AgAu$_{2}$ in Immm by DFT (r2SCAN) => Im ε$_{inter}$ at ħω = 0.5 eV 30, Im ε$_{inter}$ at ħω = 0.75 eV 22, Im ε$_{inter}$ at ħω = 1 eV 17, Im ε$_{inter}$ at ħω = 1.25 eV 6.5, Im ε$_{inter}$ at ħω = 1.5 eV 3.5, Im ε$_{inter}$ at ħω = 2 eV 1.4
ScIn$_{2}$Sn in P4/mmm by DFT (r2SCAN) => Im ε$_{inter}$ at ħω = 3 eV 15, Im ε$_{inter}$ at ħω = 5 eV 6.8